Compound & Method & Remark & Thermochemical threshold at 0 K [eV] \\
\hline
gas-phase dissociative ionization e⁻ + SnMe2(NH2) → SnMe2⁺ + NH2 + 2 e⁻ & ωB97M-V//ωB97X-D3(BJ) & not checked against measurements & 9.76 \\
the gas-phase dissociative ionization e⁻ + Ta(NtBu)Br3 → TaBr3 + NtBu⁺ (rearranged) + 2 e⁻ & B2GP-PLYP-D3(BJ)//ωB97X-D3(BJ) & not checked against measurements; a ground state's spin is unsure & 12.85 \\